Formula	Symmetry	Method	Remark	Energy of mixing from Zr2CoNiGe2 and Ti2CoNiGe2 in the Pmc21 structure [meV/atom]
ZrTiCoNiGe2	Pm, #6	DFT-LDA	doubtful: it includes the strain energy of another functional's geometry	16.69